We ran GGA-PBE on Na6BiSb (space group P-6m2) and found that its density is 3.17 g/cm³, its energy above competing phases is 1 meV/atom, its cohesive energy is 1.88 eV/atom and its states at Fermi level is 0.004 per eV per atom.

We ran r²SCAN on NiAs-type AlAs (space group P63/mmc) and found that its density is 4.68 g/cm³, its energy above competing phases is 318 meV/atom, its cohesive energy is 3.54 eV/atom and its states at Fermi level is 0.14 per eV per atom. In experiments on AlAs (zincblende, F-43m), the density is 3.7 g/cm³ (298 K) and the cohesive energy is 774 kJ/mol (298 K, atomization enthalpy from thermochemical data).

When Ba(SCN)Cl (space group P2_1/m) is calculated with r²SCAN, the density is 3.25 g/cm³, the energy above competing phases is 80 meV/atom and the cohesive energy is 5.05 eV/atom.

We ran r2SCAN+D4 on Y(OH)Se (space group P6_3mc) and found that its density is 4.79 g/cm³.